Computed values

## Hg4SiSe6 [Cc], Al substituting for Si, 1 in 4
DFT-r2SCAN results
remark: doubtful: it includes the strain energy of another functional's geometry
substitutional energy: 0.1 eV

## orthorhombic INbO2 [Pnma], isolated sheet, thickness of 2 layers
r2SCAN+rVV10 results
CBM depth below vacuum: 4.8 eV